{"compound": "reaction NiCp(NO)* → Ni(NO)* + (Cp)* on Ni/Si-terminated NiSi(111) precovered with 2.6 H per nm²", "system": "1.16 nm² cell", "method": "rev-vdW-DF2", "remark": "DFT didn't follow the whole path", "Ni-C separation at the saddle point for the dissociating bond [angstrom]": 2.10, "abs(ν_imag) at the TS, rigid slab [cm-1]": 51, "net Bader charge of the adsorbate at the transition state [e]": -1.94, "ZPE correction to E_a,fwd [eV]": -0.06}
{"compound": "*Ni(CH₃)Cl → *NiCl + *CH₃ on the Al-terminated (101̄1) facet of Ni₂Al₃", "method": "rev-vdW-DF2", "remark": "the saddle has no imaginary mode on a rigid slab", "Ni-C separation at the saddle point for the dissociating bond [angstrom]": 3.34, "net Bader charge of the adsorbate at the transition state [e]": -3.06, "ZPE correction to E_a,fwd [eV]": -0.01}